Computed values

| crystal | symmetry | functional | result |
|---|---|---|---|
| RhPd | P-6m2 | DFT (PBEsol) | V/N 14 Å^3/atom |
| NiMgO$_2$ | #47 | mBJ | electron effective mass m* 1.49 m₀ |
| Cu$_4$Ca$_2$SeS$_3$ | #8 | SevenNet-l3i5+D3(BJ) (machine-learned potential) | V/N 17 Å^3/atom |
| Cu$_2$MgGeTe$_2$Se$_2$ | #42 | N12 | enthalpy of formation -0.3 eV atom⁻¹ |